DFT results

PtSrF₆ in Fm3̄m, No. 225, +4.5% (001) biaxial strain, out-of-plane dimension fixed
functional: HSE06 hybrid DFT
remark: doubtful
electron effective mass m*: 1.63 m_0

Ag₂SiSe₃ in Cmc2₁, No. 36
functional: HSE06 hybrid DFT
electron effective mass m*: 0.16 m_0